First-principles data

| Compound | Symmetry | Method | Nanoparticle formation energy ΔE$_{f}$ at a size of 5 nm, using slab models relaxed only with a machine-learned interatomic potential [eV/atom] |
|---|---|---|---|
| CrMgO$_{4}$ | Cmcm | r2SCAN+rVV10, with faces that a learned potential relaxed and DFT didn't | -2.247 |